According to r2SCAN+rVV10, Sr4SbAsO in I4mm, no. 107 has an As 4p electron count per atom (filled states) of 5.0, a centroid of the occupied As 4p PDOS (E_VBM = 0) of -1.00 eV, an O 2p electron count per atom (filled states) of 5.4 and a centroid of the occupied O 2p PDOS (E_VBM = 0) of -3.07 eV. At the r2SCAN level, BaLa2Ag3 in P4/mmm, no. 123 shows an Ag 4d electron count per atom (filled states) of 9.8 and an Ag 4d-band center vs. E_F (occupied states) of -5.01 eV. At the r2SCAN+rVV10 level, Zn3In2F8 in C2/m shows a Zn 3d electron count per atom (filled states) of 10, a centroid of the occupied Zn 3d PDOS (E_VBM = 0) of -5.19 eV, an In 5s electron count per atom (filled states) of 1.8, a centroid of the occupied In 5s PDOS (E_VBM = 0) of -1.48 eV, an In 5p electron count per atom (filled states) of 0.5 and a centroid of the occupied In 5p PDOS (E_VBM = 0) of -3.22 eV. At the r2SCAN level, ThAg2P2 in P-3m1, no. 164 shows a Th 6d electron count per atom (filled states) of 2.6, a Th 5f electron count per atom (filled states) of 0.6, a centroid of the occupied Th 5f PDOS (E_VBM = 0) of -1.52 eV, an Ag 4d electron count per atom (filled states) of 9.8, a centroid of the occupied Ag 4d PDOS (E_VBM = 0) of -4.55 eV and a P 3p electron count per atom (filled states) of 4.0. According to r2SCAN+U, CoSc2IrO8 in Cmmm has an O 2p electron count per atom (filled states) of 4.9 and an O 2p-band center vs. E_F (occupied states) of -3.06 eV. At the r2SCAN+rVV10 level, CsIn4Cl5 in C2/m, no. 12 shows a Cs 5p electron count per atom (filled states) of 6.0, a centroid of the occupied Cs 5p PDOS (E_VBM = 0) of -8.25 eV, an In 5s electron count per atom (filled states) of 1.9, a centroid of the occupied In 5s PDOS (E_VBM = 0) of -2.62 eV, an In 5p electron count per atom (filled states) of 0.8 and a Cl 3p electron count per atom (filled states) of 5.5. According to r2SCAN+rVV10, C10H14MgN4O8 in P-1, no. 2 has a C 2p electron count per atom (filled states) of 2.6, a centroid of the occupied C 2p PDOS (E_VBM = 0) of -4.87 eV, an O 2p electron count per atom (filled states) of 4.9, a centroid of the occupied O 2p PDOS (E_VBM = 0) of -2.76 eV, a N 2p electron count per atom (filled states) of 3.4 and a centroid of the occupied N 2p PDOS (E_VBM = 0) of -3.83 eV. According to r2SCAN, Sr2Au3Ga2 in Cmcm, no. 63 has an Au 5d electron count per atom (filled states) of 9.7, an Au 5d-band center vs. E_F (occupied states) of -4.92 eV, a Ga 4s electron count per atom (filled states) of 1.4, a Ga 4s-band center vs. E_F (occupied states) of -6.15 eV, a Ga 4p electron count per atom (filled states) of 2.5 and a Ga 4p-band center vs. E_F (occupied states) of -3.01 eV. According to r2SCAN, Y4MgAu in F-43m, no. 216 has an Y 4d electron count per atom (filled states) of 2.1, an Y 4d-band center vs. E_F (occupied states) of -1.13 eV, an Au 5d electron count per atom (filled states) of 9.5 and an Au 5d-band center vs. E_F (occupied states) of -5.30 eV. At the r2SCAN level, Cr2RhN in P-6m2, no. 187 shows a Cr 3d electron count per atom (filled states) of 4.7, a Cr 3d-band center vs. E_F (occupied states) of -2.48 eV, a Rh 4d electron count per atom (filled states) of 8.2, a Rh 4d-band center vs. E_F (occupied states) of -2.84 eV, a N 2p electron count per atom (filled states) of 4.2 and a N 2p-band center vs. E_F (occupied states) of -5.24 eV. At the r2SCAN level, Ra3Al2Ge2 in Immm shows an Al 3p electron count per atom (filled states) of 2.5, an Al 3p-band center vs. E_F (occupied states) of -2.56 eV, a Ge 4s electron count per atom (filled states) of 1.5, a Ge 4s-band center vs. E_F (occupied states) of -8.08 eV, a Ge 4p electron count per atom (filled states) of 3.7 and a Ge 4p-band center vs. E_F (occupied states) of -1.82 eV. According to r2SCAN, MoPt2Ge3 in Pmc21 has a Mo 4d electron count per atom (filled states) of 5.5, a Mo 4d-band center vs. E_F (occupied states) of -2.77 eV, a Pt 5d electron count per atom (filled states) of 8.9, a Pt 5d-band center vs. E_F (occupied states) of -4.20 eV, a Ge 4s electron count per atom (filled states) of 1.4 and a Ge 4s-band center vs. E_F (occupied states) of -9.49 eV. According to r2SCAN+rVV10, Ba2AsS3Cl in Pnma, no. 62 has a Ba 5p electron count per atom (filled states) of 6.0, a centroid of the occupied Ba 5p PDOS (E_VBM = 0) of -12.14 eV, an As 4s electron count per atom (filled states) of 1.7, a centroid of the occupied As 4s PDOS (E_VBM = 0) of -10.51 eV, an As 4p electron count per atom (filled states) of 2.9 and a S 3p electron count per atom (filled states) of 4.9. According to r2SCAN+rVV10, SnAsSe4 in C2/m, no. 12 has a Se 4p electron count per atom (filled states) of 4.3 and a Se 4p-band center vs. E_F (occupied states) of -2.44 eV. At the r2SCAN level, LaPtGa4 in Cmcm, no. 63 shows a La 5d electron count per atom (filled states) of 2.3, a La 5d-band center vs. E_F (occupied states) of -2.88 eV, a La 4f electron count per atom (filled states) of 0.2, a La 4f-band center vs. E_F (occupied states) of -1.63 eV, a Pt 5d electron count per atom (filled states) of 8.9 and a Pt 5d-band center vs. E_F (occupied states) of -4.18 eV. According to r2SCAN, Ba2Ga2Sn3 in C2/m, no. 12 has a Ba 5p electron count per atom (filled states) of 6.0, a Ba 5p-band center vs. E_F (occupied states) of -13.90 eV, a Ga 4s electron count per atom (filled states) of 1.2, a Ga 4s-band center vs. E_F (occupied states) of -6.60 eV, a Ga 4p electron count per atom (filled states) of 2.4 and a Ga 4p-band center vs. E_F (occupied states) of -3.26 eV.